Calculated properties

Compound, Space group, System, Method, Result, measured
hexagonal silver bismuth sulfide, P6₃mc, -, r2SCAN, E_form -0.31 eV per atom, "AgBiS2 (phase not stated): formation enthalpy -118.6 kJ/mol, or -0.3073 eV/atom (298 K, EMF)"
trigonal Hf₃₂CuC₂₈S₈, P-3m1, -, r2SCAN, V/N 13.8 Å³/atom, -
monoclinic Li₂Sc₃Zr₅N₉, P2/m, -, r2SCAN, shear modulus 145 GPa; modulus of elasticity in tension 350 GPa, -
tetragonal MgIn₂SnAs₄, I-42m, -, HSE06, calculated min. direct gap 0.92 eV; bandgap calculated with spin–orbit coupling (SOC) 0.81 eV, -
Y2Te2Se, R-3m, -, HSE06, calculated min. direct gap 2.18 eV; bandgap calculated with spin–orbit coupling (SOC) 1.30 eV, -
hexagonal ordered Cs₀.₂₅Na₀.₇₅C₆, P-6m2, -, r2SCAN, net magnetic moment μ 0.00 Bohr magnetons per atom, -
tetragonal PbYO, P4/nmm, (001) facet, r2SCAN, surface energy per unit area 0.92 J/m2, -
hexagonal Zr₃C₂As₂, P6₃/mmc, -, r2SCAN, E_form -0.81 eV per atom, -